DFT-r2SCAN run on Ba5Sb2O2 (space group P4/mmm, no. 123), (110) surface plane finished: surface energy = 0.54 J/m²
DFT-r2SCAN run on CaHg3Sn (space group I4mm, no. 107), (001) surface plane finished: surface energy = 0.28 J/m²
DFT-r2SCAN run on sigma-phase Ta2Ir, (100) surface plane finished: surface energy = 3.03 J/m²
r2SCAN+rVV10 run on NaSrMo2O6 (space group P4/mmm, no. 123), (101) surface plane finished: surface energy = 1.66 J/m²
DFT-r2SCAN run on Pt3SnBi5 (space group P2/m), (100) surface finished: surface energy = 0.77 J/m²
DFT-r2SCAN run on post-perovskite NaIrO3, (011) surface plane finished: surface energy = 0.90 J/m²
DFT-r2SCAN run on BiInTa2O8 (space group P2/c), (21-1) surface finished: surface energy = 0.81 J/m²
DFT-r2SCAN run on Li2Ag4In3 (space group C2/m, no. 12), (100) surface plane (remark: perhaps lowered by a distortion) finished: surface energy = 0.63 J/m²
DFT-r2SCAN run on Gd8Al7MoO24 (space group P-1, no. 2), (20-3) surface plane finished: surface energy = 1.52 J/m²
DFT-r2SCAN run on Y2CuGe (space group Amm2), (001) surface finished: surface energy = 0.88 J/m²
DFT-r2SCAN run on Sc2NiGe (space group P21/m, no. 11), (012) surface plane, no spin finished: surface energy = 1.33 J/m²
DFT-PBEsol run on CaMgSi (calcium magnesium silicide) (space group Pnma, no. 62), (101) surface plane finished: surface energy = 0.92 J/m²
DFT-r2SCAN run on L21 ScPd2In, (111) surface plane finished: surface energy = 1.48 J/m²
DFT-r2SCAN run on W2Mn3Si (space group P63/mmc, no. 194), (20-21) surface plane finished: surface energy = 2.73 J/m²
DFT-r2SCAN run on Cu5Si (space group P-62m), (0001) surface finished: surface energy = 1.41 J/m²
DFT-r2SCAN run on AgSn2As3 (space group Cc, no. 9), (13-1) surface plane finished: surface energy = 0.57 J/m²